compound, symmetry, system, method, lowest zone-centre optic mode frequency (negative when imaginary) [cm-1]
tetragonal TiNbC2, "P4/mmm, tetragonal", -, DFT-PBE, 258.4
α-TiNBr, Pmmn, "+1.5% biaxial strain in the (001) plane, other dimensions held", PET-OMAD-S+D3(BJ) (machine-learned potential), 74.99
gallium selenide, -, "2D sheet, constrained to the GaS lattice", PET-OMat-S+D3(BJ) (machine-learned potential), 51.12
delafossite silver aluminate, "R-3m, rhombohedral", -, DFT-PBE, 97.48